Computed values

When HfO2: polar orthorhombic HfO2 with 1 H added, in charge state +1, structure 1d3010 is calculated with PBEsol, the energy relative to the starting structure is -0.55 eV.
We ran DFT-r2SCAN on Si: silicon with 2 Cu and 1 H added, and 1 Si removed, in charge state +1, structure 1900c3 and found that its energy relative to the starting structure is -1.61 eV.
We ran DFT-r2SCAN on Al2O3: α-Al2O3 with 1 Hf added, and 1 Al and 2 O removed, in charge state +1, structure dbd3cf and found that its energy relative to the starting structure is -0.32 eV.
We ran PBEsol on MoS2: monolayer MoS2 with 2 Mo and 1 Pd added, structure 09b375 and found that its energy relative to the starting structure is -2.49 eV.
We ran PBEsol on SiO2: α-quartz with 1 Al, 1 C and 3 H added, and 2 Si removed, in charge state −1, structure 3092d3 and found that its energy relative to the starting structure is 0.58 eV.
When MgO: MgO with 1 C, 2 O, 1 Ti and 1 H added, and 1 Mg removed, in charge state +1, structure 42e4b4 is calculated with PBEsol, the energy relative to the starting structure is 0.30 eV.